Simulation summary

Q: What does r2SCAN ΔSCF on r2SCAN+rVV10 geometries give for a surface O atom (bonded to H and Si, and to Hf of the adsorbate; 0.2 Å below the adsorbate-free surface's top heavy atom) beside intact adsorbed HfF4 on dried a-SiO2 with strained, exposed Si atoms and 1.4 free OH groups per nm² (coverage 0.69 per nm²) (remark: its lab check passed, but had no case like this; one small patch, and a learned potential made the glass; the surface is metastable, as it has a lower form; partly dissociated, with a bond stretched by over 18%; at best metastable, as a reacted form is lower)?
A: The BE(O 1s) relative to E_vac of the surface prior to adsorption (single-line experimental calibration) is 539.80 eV, the O 1s binding energy shift relative to the substrate peak is 1.63 eV, the initial-state contribution to the substrate-referenced oxygen 1s binding-energy shift is 1.18 eV and the final-state (screening) contribution to the O 1s binding energy shift from the substrate line is 0.45 eV.

Task: estimate the transition-state theory on optB88-vdW//r2SCAN+rVV10 (no better than guessing on published processes) result for the initial uptake of HfI4 after the inhibitor 3-hexyne (100 Pa; a full layer wherever it stays) on bare Cu(111) versus amorphous SiO2 with 4.1 OH per nm² (precursor at 10 Pa) (remark: r2SCAN+rVV10 missed its lab check on sticking probabilities; first steps on ideal surfaces, not a film's selectivity; one patch of a glass that a learned potential made; the reference surface relaxed to a lower form; the slab has a lower form; this approach missed its lab check on selectivity; uptake on Cu(111) is rough).
Answer: orders of magnitude by which uptake on Cu(111) is faster than on SiO2 at 150 °C 0.0, orders of magnitude by which uptake on Cu(111) is faster than on SiO2 at 250 °C 0.0 and orders of magnitude by which uptake on Cu(111) is faster than on SiO2 at 350 °C -0.8

Q: What does HSE06 give for a Mo_Al center in sapphire (aluminum(III) oxide) (neutral, 3 unpaired electrons)?
A: The Mo self-force constant along the softest principal axis is 31.9 eV/Å², the on-site force constant of Mo along the intermediate principal axis is 36.3 eV/Å² and the on-site force constant of Mo along the stiffest direction is 36.3 eV/Å².

Task: estimate the LAK + Boltzmann transport with a constant relaxation time result for antiperovskite CdNNi3 (r2SCAN structure) (remark: the same calculation in r2SCAN missed its lab check on Hall coefficients for a constant mean free path; the mean Hall coefficient's sign depends on the scattering that is assumed).
Answer: ordinary Hall coefficient R0 in the weak-field limit at 295 K (negative for electron-like carriers) -0.820 ×10⁻¹⁰ m³/C

Q: What does r2SCAN give for the Cu(110) surface vacancy (fcc) (ideal cut) (remark: this method missed its lab check on pure metals' adatoms)?
A: The migration energy along [-110] is 0.61 eV, the sum of the formation and migration energies for diffusion along [-110] is 0.95 eV, the migration barrier across [-110] is 0.91 eV and the activation energy Q for diffusion across the [-110] direction, including formation and migration is 1.25 eV.

Task: estimate the LAK on r2SCAN geometries result for a Ga atom (bonded to 4 O at 1.81 to 1.87 Å) in amorphous indium-gallium oxide (1:5 In:Ga) (defect-free, quenched sample 2) (remark: such values missed their lab check; a learned potential made the glass).
Answer: ⁷¹Ga NMR quadrupolar coupling parameter C_Q 21.9 MHz

Task: estimate the CCSD(T)//ωB97X-D3(BJ) result for dissociative electron attachment to gas-phase AsH(CF3) producing AsH⁻ and CF3 (remark: not checked against measurements).
Answer: thermodynamic threshold (T = 0 K) 1.44 eV

Task: estimate the RPBE result for V_Ni-V_Si divacancy in NiSi2 (nickel disilicide) (space group Fm-3m) (remark: the same calculation in r2SCAN missed its lab check on diffusion in compounds; which defect holds an off-stoichiometry is unsure).
Answer: effective E_f of the defect in stoichiometric material at 300 °C 1.34 eV

Q: What does r2SCAN give for an O atom (bonded to 2 Ga and 1 Zn; 2.42 Å from the defect) at an O vacancy holding two H (charge 0; as two H on metals; the missing O was bonded to 1 Ga and 3 Zn; nearest metals Zn at 1.6 Å, Ga at 1.9 Å, Zn at 1.9 Å, Zn at 3.0 Å and Zn at 3.2 Å) in amorphous Ga-Zn oxide (Ga:Zn = 1:2) (remark: such values missed their lab check; a learned potential made the glass)?
A: The ¹⁷O quadrupolar coupling constant C_Q is -4.59 MHz and the EFG tensor asymmetry is 0.67.

Q: What does ωB97M-V/SMD//B3LYP-D4 with no outer waters and a literature proton hydration energy give for the aqueous protolytic equilibrium [Co(C6H5N3)(H2O)5]²⁺ ⇄ [Co(C6H4N3)(H2O)5]⁺ + H⁺ (ligand, in any protonation state: benzotriazole) (remark: this method missed its lab check; the method's mean absolute error on like measurements is 4.1 log units)?
A: The negative base-10 logarithm of the acid dissociation constant at 25 °C is 4.4 and the ΔG° of reaction at 25 °C is 24.9 kJ/mol.

Task: estimate the r2SCAN-D4/SMD//B3LYP-D4 result for the reaction in which H2O2 in water oxidizes the indium–nitrogen bond of the InN model cluster InCl2(H2O)-NH2 (3 further explicit waters, etchant at 1 mol/L, multistep oxidation) (remark: this method missed its lab check; no saddle was found, so a constrained structure stands in for it; includes the metal's uptake of water; the metal may hold too few waters).
Answer: G(TS1) − G(separated reactants) for In–O formation at 25 °C 31.5 kJ/mol

Task: estimate the r2SCAN-D4//ωB97X-D3(BJ) result for dissociative electron attachment to gas-phase ReO2F2 yielding O⁻ and ReOF2 (remark: not checked against measurements).
Answer: thermodynamic threshold (T = 0 K) 4.58 eV

Q: What does HSE06 give for an adatom of Se on free-standing monolayer GaSe (remark: the same atoms are lower as another defect; such values missed their lab check)?
A: The (+/0) thermodynamic transition level above the valence band edge is 0.30 eV, the donor ionization energy (+/0) is 2.55 eV, the (+1/0) charge transition level relative to the vacuum level is -6.01 eV, the acceptor ionization energy (0/-) is 2.72 eV, the (0/-) thermodynamic transition level below the conduction band edge is 0.12 eV and the (0/-1) charge transition level relative to the vacuum level is -3.59 eV.

Task: estimate the HSE06 (partly with r2SCAN force constants) + T-matrix and Boltzmann transport result for the oxygen monovacancy (V_O) in wurtzite beryllium monoxide (space group P6_3mc) (neutral, averaged over directions) (remark: the same calculation in r2SCAN missed its lab check; a lower structure may have been missed; this charge state may not be the stable one).
Answer: defect concentration giving ΔκL/κL,0 = −10% at 300 K 1.6e+19 cm^-3 and defect concentration giving ΔκL/κL,0 = −50% at 300 K 2.2e+20 cm^-3

Task: estimate the rev-vdW-DF2 on r2SCAN+rVV10 geometries result for the reaction Ga-O + H2 → Ga-H + H-O of one molecule with one Ga-O bond in InGaZnO4 glass (at one 2.11 Å bond picked as typical, with the attacked Ga bonded to 5 O, and the leaving O to 1 Zn, 2 In and 1 Ga at angles of 98°, 110° and 139° to the bond) (remark: the same calculation in r2SCAN+rVV10 missed its lab check on reaction energies; a learned potential made the glass; other bonds change too; the search is unsure in glasses with a metal; reducing the cations instead may be far more favourable).
Answer: overall reaction energy from the free gas molecule and guest-free glass to the product (negative if downhill) 1.03 eV

Q: What does scalar-relativistic PBE0 give for an isolated pair of neutral I and Pt atoms (lowest electronic state found, relative to the separate atoms) (remark: not checked against measurements)?
A: The E_int at R = 0.4 Å is 8798.2 eV, the E_int at R = 0.45 Å is 6132.8 eV, the E_int at R = 0.5 Å is 4430.2 eV, the E_int at R = 0.6 Å is 2477.7 eV, the E_int at R = 0.7 Å is 1431.7 eV and the E_int at R = 0.8 Å is 853.8 eV.

Task: estimate the r2SCAN+rVV10 result for iPrOH adsorbed on Co(0001), with a full layer of H in fcc hollows (coverage 1.19 per nm², intact).
Answer: E_def(surface) 0.01 eV, adsorbate preparation energy 0.00 eV, interaction term of the adsorption energy, with adsorbate and surface in their deformed geometries -0.38 eV and nonlocal dispersion component of E_ads -0.27 eV

Q: What does rev-vdW-DF2 on r2SCAN+rVV10 geometries give for one He atom on free-standing pristine monolayer InSe (remark: r2SCAN+rVV10 missed its lab check on the few such cases measured; partly strain, at r2SCAN+rVV10's lattice constant)?
A: The transition-state energy ETS for crossing the membrane, relative to the free gas is 1.35 eV, the penetration barrier relative to the physisorption minimum is 1.36 eV and the ΔE‡ (in-pore well → highest point of the path through) is 0.78 eV.

Q: What does optB88-vdW//r2SCAN+rVV10 give for tricarbonyl(trimethylenemethane)ruthenium adsorbed on a full inhibitor layer of 1-hexyne (bound by BuCCH → C6H9* + ½ H2; 6.3 per nm²) on bare Ru(0001) surface (1.57 nm² cell) (remark: not checked against measurements)?
A: The E_ads of the molecule (negative = bound) is -0.50 eV.

Task: estimate the a mean-field microkinetic model on rev-vdW-DF2 (worse than guessing on published processes) result for thermal (plasma-free) ALD of Mo on Mo(110), Mo(CO)6 + N2O chemistry (doses: 10 Pa for 2 s then 100 Pa for 10 s, with 5 s purges) (remark: this model missed its lab check; the model has no sink for the precursor's carbon, so any that stays limits growth; saturation is unsure, as dense layers rebuild the surface; unlimited, CVD-like growth from an endless supply of gas, with solid C favoured).
Answer: net Mo GPC at 400 °C 120000 atoms/nm²

Task: estimate the PBEsol result for the band of the rock of CH3 bonded to Si (mixed with the antisymmetric Si-C stretch of CH3 bonded to Si; the 2nd highest in wavenumber of 3 such; 2 modes per cell) at the reacting site after the step SiMe3Cl → SiMe3* + Cl* on bare Si(100), with buckled dimers (p(2×2)) (1.2 nm² cell) (remark: the product may have lower forms).
Answer: intensity-weighted average harmonic wavenumber 719 1/cm

Q: What does DD-PBE0 on HSE06 geometries give for a Ge_N center in β-trisilicon tetranitride (charge +2, spin 1/2, on the N site with 3 Si at a mean 1.73 Å, about C1 symmetry, nucleus: N with 3 Si at 1.68 to 1.75 Å, 3.24 Å from the atom with the most spin) (remark: this charge is never the stable one)?
A: The ¹⁴N isotropic hyperfine coupling constant is 6.13 MHz, the b(¹⁴N) in A∥ = a + 2b is 2.47 MHz, the ¹⁴N quadrupole coupling constant e²qQ/h is -2.01 MHz and the net spin within the atom's Voronoi cell is 0.043 electrons.

Q: What does r2SCAN+rVV10 give for rock salt AlN with Zn on 12.5% of the cation sites and Ti on 12.5% of the cation sites (stress-free, one quasi-random Al36Zn6Ti6N48 cell)?
A: The effective number of nearest neighbors of Al is 5.9, the average bond length of Al is 2.032 Å, the effective number of nearest neighbors of Ti is 5.8, the average bond length of Ti is 2.051 Å, the effective number of nearest neighbors of Zn is 5.9 and the average bond length of Zn is 2.130 Å.

Task: estimate the r2SCAN on HSE06 geometries result for a N_O center in zircon (ZrSiO4) (charge 0, spin 1/2, about Cs symmetry, nucleus: Zr with 7 O at 2.12 to 2.30 Å and 1 N at 2.19 Å, 2.19 Å from the atom with the most spin) (remark: the isotropic part is numerically unsure by about 3 MHz; the isotropic part lacks core polarization; in a test radical the isotropic part was over 25% off the all-electron value).
Answer: isotropic hyperfine parameter a for zirconium-91 14.7 MHz